Calculated properties

compound	symmetry	case	functional	remark	result	expt.
Mg2Hg2TeSe3	R3m	-	HSE06	-	theoretical widest band gap in the vicinity of the Fermi level 0.815 eV; theoretical electronic gap between occupied and empty levels 0.815 eV	-
w-BN	P6_3mc, No. 186	(10-10) face, 8.8 Å thick film	vdW-DF2	doubtful: it includes the strain energy of another functional's geometry	surface energy 1.99 J/m^2	-
H2ZnO2	P-3m1	sheet, 1 layer	HSE06@PBE	-	EA 1.28 eV	-
Li2NbO6Ta	R3, No. 146	Pb_Li center (site 1 of 2), on 1 of 8 sublattice sites	PBEsol	doubtful	total spin magnetic moment of the cell 0.048 μ_B; largest single-site spin moment (m_max) 0.005 μ_B	-
Co2Ge3Hf3	Cmcm, No. 63	(001) face, 19.7 Å thick film	PBE	-	workfunction 4.44 eV	-
Ruddlesden–Popper KLaO4Ti	-	(100) face, 5.7 Å thick film	HSE06	-	EA 1.33 eV	-
hcp Ag	P6_3/mmc, No. 194	(0001) face, 7.0 Å thick film	PBEsol	doubtful: the k-mesh, or the interpolation on it, may be too coarse	workfunction 4.73 eV	Ag (Fm-3m): work function = 4.74 eV
GaLiO2	I4_1/amd, No. 141	(001) face, 6.4 Å thick film	HSE06	-	ionization potential 6.77 eV	-
BrCl3Na4	Pm-3m, No. 221	-	MACE-MPA-0 (machine-learned potential)	-	cell volume per atom 24.5 Å3/atom	-
C4NbSi3	P3m1, No. 156	neutral V_Si center (site 1 of 3), calculated in a cell of 32 atoms	optB88-vdW	-	density of electronic states g(E) within roughly 0.4 eV on either side of the Fermi level 0.298 states/eV per atom	-
In3GaSb2P2	Cmm2	-	PET-MAD-S 1.6 (machine-learned potential)	-	incompressibility 54 GPa	-
Br2Cl3K5	R-3m, No. 166	Sr_K center (site 3 of 3), 6.67% Sr-doped	WC	doubtful: the moment doesn't fit the electron count, so bands are partly filled on this k-mesh	total spin magnetic moment of the cell 0.556 μ_B; largest single-site spin moment (m_max) 0.054 μ_B	-